At the r2SCAN meta-GGA level, NiAuAl (I4mm) shows a Ni–Al nearest-neighbor distance of 2.43 angstrom and an Au–Al nearest-neighbor distance of 2.70 angstrom.
At the r2SCAN+rVV10 level, C14H19N (#2) shows a H–N nearest-neighbor distance of 1.01 angstrom, a C–H nearest-neighbor distance of 1.08 angstrom and a closest C–C contact distance of 1.39 angstrom.
At the r2SCAN meta-GGA level, Hf6IrSn (R-3) shows a Hf–Ir nearest-neighbor distance of 2.74 angstrom and a Hf–Sn nearest-neighbor distance of 3.11 angstrom.
At the r2SCAN+rVV10 level, CuScTe2 (P3m1) shows a Cu–Te nearest-neighbor distance of 2.55 angstrom and a Sc–Te nearest-neighbor distance of 2.89 angstrom.
At the r2SCAN meta-GGA level, Ni4GeSi3 (#11) shows a Ni–Si nearest-neighbor distance of 2.26 angstrom and a Ni–Ge nearest-neighbor distance of 2.32 angstrom.
At the r2SCAN meta-GGA level, Fe5CoGe6 (P2/m) shows a Co–Ge nearest-neighbor distance of 2.39 angstrom, a closest Fe–Fe contact distance of 2.44 angstrom and a Fe–Ge nearest-neighbor distance of 2.46 angstrom.
According to r2SCAN+rVV10, GaRbPo2 (#140) has a Ga–Po nearest-neighbor distance of 2.75 angstrom and a closest Rb–Rb contact distance of 3.60 angstrom.
At the r2SCAN meta-GGA level, terbium palladium antimonide (TbPdSb2) (#129) shows a Pd–Sb nearest-neighbor distance of 2.69 angstrom, a closest Sb–Sb contact distance of 3.13 angstrom and a Tb–Sb nearest-neighbor distance of 3.24 angstrom.
At the r2SCAN+rVV10 level, K3TeS2 (#189) shows a closest S–S contact distance of 2.15 angstrom, a closest Te–Te contact distance of 2.77 angstrom and a K–S nearest-neighbor distance of 3.10 angstrom.
According to r2SCAN+rVV10, C16H14FeN6S4 (#2) has a N–H nearest-neighbor distance of 1.03 angstrom, a C–H nearest-neighbor distance of 1.08 angstrom, a C–N nearest-neighbor distance of 1.17 angstrom, a closest C–C contact distance of 1.38 angstrom, a C–S nearest-neighbor distance of 1.61 angstrom and a Fe–N nearest-neighbor distance of 2.08 angstrom.
At the r2SCAN+rVV10 level, AuFr2SbCl6 (#225) shows a Sb–Cl nearest-neighbor distance of 2.65 angstrom, an Au–Cl nearest-neighbor distance of 2.67 angstrom and a Fr–Cl nearest-neighbor distance of 3.76 angstrom.
At the r2SCAN meta-GGA level, potassium calcium plutonium oxide (K4CaPu3O12) (#229) shows a Pu–O nearest-neighbor distance of 1.92 angstrom, a Ca–O nearest-neighbor distance of 2.34 angstrom and a K–O nearest-neighbor distance of 3.01 angstrom.
At the r2SCAN meta-GGA level, ZnSn(SO4)2 (R-3) shows a S–O nearest-neighbor distance of 1.48 angstrom, a Zn–O nearest-neighbor distance of 2.09 angstrom and a Sn–O nearest-neighbor distance of 2.79 angstrom.
According to r2SCAN+U+rVV10, (NH4)2CrF6 (P-3m1) has a N–H nearest-neighbor distance of 1.02 angstrom and a Cr–F nearest-neighbor distance of 1.83 angstrom.
At the r2SCAN+rVV10 level, CeNa2SbSe4 (#10) shows a Sb–Se nearest-neighbor distance of 2.89 angstrom, a Ce–Se nearest-neighbor distance of 2.96 angstrom and a Na–Se nearest-neighbor distance of 2.99 angstrom.
At the r2SCAN meta-GGA level, the Sr-Hf-Zn compound SrHfZn4 (#191) shows a closest Zn–Zn contact distance of 2.52 angstrom, a Hf–Zn nearest-neighbor distance of 2.87 angstrom and a Sr–Zn nearest-neighbor distance of 3.44 angstrom.
At the r2SCAN+U level, plutonium vanadium fluoride (PuVF6) (#2) shows a V–F nearest-neighbor distance of 1.91 angstrom and a Pu–F nearest-neighbor distance of 2.28 angstrom.
At the r2SCAN meta-GGA level, SrCuSe2O8 (#2) shows a Se–O nearest-neighbor distance of 1.63 angstrom, a Cu–O nearest-neighbor distance of 1.97 angstrom and a Sr–O nearest-neighbor distance of 2.78 angstrom.
According to r2SCAN meta-GGA, lithium uranium nitride (Li2UN2) (#164) has a Li–N nearest-neighbor distance of 2.07 angstrom and a U–N nearest-neighbor distance of 2.38 angstrom.
At the r2SCAN meta-GGA level, the Y-Co-Rh compound Y5CoRh4 (#123) shows an Y–Co nearest-neighbor distance of 2.95 angstrom and an Y–Rh nearest-neighbor distance of 2.95 angstrom.
According to r2SCAN+U, TlUP2O8 (#164) has a P–O nearest-neighbor distance of 1.48 angstrom, a U–O nearest-neighbor distance of 2.14 angstrom and a Tl–O nearest-neighbor distance of 3.23 angstrom.
At the r2SCAN meta-GGA level, the La-Hg compound LaHg3 (#194) shows a closest Hg–Hg contact distance of 3.16 angstrom and a La–Hg nearest-neighbor distance of 3.26 angstrom.
At the r2SCAN+rVV10 level, C13H9Cl2N5 (#2) shows a H–N nearest-neighbor distance of 1.01 angstrom, a C–H nearest-neighbor distance of 1.08 angstrom, a closest N–N contact distance of 1.28 angstrom, a C–N nearest-neighbor distance of 1.33 angstrom, a closest C–C contact distance of 1.39 angstrom and a C–Cl nearest-neighbor distance of 1.73 angstrom.
At the r2SCAN+rVV10 level, Ta2NiSe4S2 (C2/m) shows a Ni–S nearest-neighbor distance of 2.18 angstrom, a Ni–Se nearest-neighbor distance of 2.33 angstrom, a Ta–S nearest-neighbor distance of 2.47 angstrom and a Ta–Se nearest-neighbor distance of 2.61 angstrom.